Calculated properties

We ran r²SCAN+rVV10 on La4BiNS2 (Cmcm) and found that its nearest neighbours (La–N) is 2.29 Å, its nearest neighbours (La–S) is 2.93 Å and its nearest neighbours (La–Bi) is 3.35 Å.
When Cr2 Ir1 (Fd-3m, #227) is calculated with r2SCAN meta-GGA, the nearest neighbours (Cr–Cr) is 2.34 Å and the nearest neighbours (Cr–Ir) is 2.75 Å.
We ran r²SCAN+U+rVV10 on Br12 Li1 Mn3 Rb4 (Im-3m, #229) and found that its nearest neighbours (Mn–Br) is 2.58 Å, its nearest neighbours (Li–Br) is 2.71 Å and its nearest neighbours (Rb–Br) is 3.74 Å.
When Pd6 Zn1 Zr1 (P4/mmm, #123) is calculated with r2SCAN meta-GGA, the nearest neighbours (Pd–Pd) is 2.75 Å, the nearest neighbours (Pd–Zn) is 2.75 Å and the nearest neighbours (Zr–Pd) is 2.80 Å.
We ran r²SCAN+rVV10 on As5 Mg1 Sn4 (P3m1, #156) and found that its nearest neighbours (Mg–As) is 2.47 Å and its nearest neighbours (Sn–As) is 2.52 Å.
When C16H13NO2 (P-1, #2) is calculated with r²SCAN+rVV10, the nearest neighbours (H–O) is 0.99 Å, the nearest neighbours (C–H) is 1.08 Å, the nearest neighbours (C–O) is 1.24 Å, the nearest neighbours (C–N) is 1.35 Å and the nearest neighbours (C–C) is 1.38 Å.
When As4 Pt1 Rh3 Sr2 (P-4m2, #115) is calculated with r2SCAN meta-GGA, the nearest neighbours (Rh–As) is 2.47 Å, the nearest neighbours (Pt–As) is 2.56 Å and the nearest neighbours (Sr–As) is 3.25 Å.
When Cu2 In2 Ni1 Pt1 Zr2 (P-4m2, #115) is calculated with r2SCAN meta-GGA, the nearest neighbours (Cu–In) is 2.74 Å, the nearest neighbours (Ni–In) is 2.74 Å, the nearest neighbours (Zr–Cu) is 2.76 Å, the nearest neighbours (Zr–Ni) is 2.76 Å and the nearest neighbours (Zr–Pt) is 2.80 Å.